Computed values

RPBE at r2SCAN's lattice gives Ta on Hf's site next to interstitial H in HfZrO4 in Pc (polar orthorhombic phase, Hf and Zr in alternate (001) planes, charge -2, C1 symmetry) a d(H–Ta) at the defect of 1.793 Å.
PBEsol at r2SCAN's lattice predicts that Ta on Zr's site next to interstitial H in monoclinic ZrO2 in P21/c (charge 0, C1 symmetry) has a d(H–Ta) at the defect of 1.786 Å.